Calculated properties

## Ba(BF4)2 (space group Fddd)
DFT (r2SCAN) results
net spin moment: 0.0 μB/atom

## Fe1 O6 Sc3 (space group C2)
r²SCAN+U results
calculated E_gap: 2.6 eV

## In1 Te3 V1 (space group P21/m)
r²SCAN+rVV10 results
mean atomic volume: 31 Å³/atom

## Ba1 Ca2 O3 (space group Pmma)
DFT (r2SCAN) results
mean atomic volume: 16 Å³/atom

## BaZr(BO3)2 (barium zirconium borate) (space group P21/m)
DFT (r2SCAN) results
calculated density: 4.73 g/cm3
decomposition energy ΔEd (compound minus competing phases): 44 meV per atom
crystal binding energy relative to isolated atoms: 6.85 eV per atom

## Pt2 Se4 Zr1 (space group P21/m)
a learned potential, on a structure that the potential relaxed and DFT didn't results
volume after relaxation with a machine-learning interatomic potential instead of DFT: 21.19 Å³/atom
formation energy from a machine-learning potential on its own relaxed structure without DFT relaxation: -0.811 eV per atom
MLP-predicted formation energy with respect to competing phases for a structure relaxed by the MLP only, without DFT: 55 meV per atom

## ScCrC2 (space group P63/mmc)
DFT (r2SCAN) results
bulk modulus: 190 GPa

## B6OS6 (space group P-3m1)
r²SCAN+rVV10 results
ΔHf: -0.7 eV per atom

## As1 Ga1 Ge2 (space group R3m)
hybrid DFT (HSE06) results
calculated minimum vertical gap between the valence and conduction bands: 1.02 eV

## Ni1 Pt1 Sc2 (space group Fm-3m)
DFT (r2SCAN) results
mean atomic volume: 17 Å³/atom

## B4 Co2 Mn1 (space group Immm)
DFT (r2SCAN) results
mean atomic volume: 8 Å³/atom

## AlHfVO6 (space group P21/c)
DFT (r2SCAN) results
ΔHf: -3.1 eV per atom